{"formula": "a-SiO2 (4.1 OH/nm²)", "case": "reaction O-H* + MoO2Cl2 → O-MoO2Cl* + HCl at a full inhibitor layer of (dimethylamino)dimethyl(octyl)silane (bound by SiMe2(nOct)(NMe2) + H* → SiC10H23* + C2H7N; 2.8 per nm²), in-plane cell area 1.45 nm², pressure of the gas 10 Pa", "xc": "transition-state theory on r2SCAN+rVV10", "remark": "not checked against measurements; an unconfirmed saddle; one patch of a glass that a learned potential made; the separated products may be too high; the slab has a lower form; with estimated vibrations", "common logarithm of the net per-site reaction rate in s⁻¹ at 250 °C, competition from other reactions ignored": -14.4, "common logarithm of the net per-site reaction rate in s⁻¹ at 400 °C, competition from other reactions ignored": -11.3, "common logarithm of the net per-site reaction rate in s⁻¹ at 550 °C, competition from other reactions ignored": -9.2}
{"formula": "OH/H-terminated Si(100)-(2×1) (one of each per dimer, all OH on the same side of the dimer row)", "case": "reaction O-H* + Ru(tmm)(CO)3 → O-Ru(CO)3(tmm·H)* (Ru(tmm)(CO)3 = tricarbonyl(trimethylenemethane)ruthenium), in-plane cell area 1.18 nm², pressure of the gas 10 Pa", "xc": "transition-state theory on HSE06-D3(BJ)//r2SCAN+rVV10", "remark": "r2SCAN+rVV10 missed its lab check on sticking probabilities; the product can fall back, so it assumes a further step that takes 1 s", "common logarithm of the net per-site reaction rate in s⁻¹ at 150 °C, competition from other reactions ignored": -8.5, "common logarithm of the net per-site reaction rate in s⁻¹ at 250 °C, competition from other reactions ignored": -9.5, "common logarithm of the net per-site reaction rate in s⁻¹ at 350 °C, competition from other reactions ignored": -10.2, "common logarithm of the net per-site reaction rate in s⁻¹ at 450 °C, competition from other reactions ignored": -10.7}
{"formula": "amorphous MoO3 with 4.1 OH per nm² (a model of molybdenum's native oxide)", "case": "MoO2Cl2 adsorbed on a full inhibitor layer of pyridine (bound by pyridine → C5H4N* + H*; 2.0 per nm²), less one molecule per cell,, 1.46 nm² cell", "xc": "optB88-vdW//r2SCAN+rVV10", "remark": "not checked against measurements; a better pose may have been missed; its electronic state is in doubt; one patch of a glass that a learned potential made", "molecular adsorption energy (negative if bound) [eV]": -1.18}
{"formula": "Mo(110)-(2×1)-O (0.5 ML, threefold hollow sites)", "case": "reaction RuCp2 → Ru(C5H5)* + C5H5* (RuCp2 = bis(cyclopentadienyl)ruthenium), 1.12 nm² surface unit cell", "xc": "rev-vdW-DF2//r2SCAN+rVV10", "remark": "not checked against measurements", "reaction energy from the separated reactants to the adsorbed products [eV]": -0.94}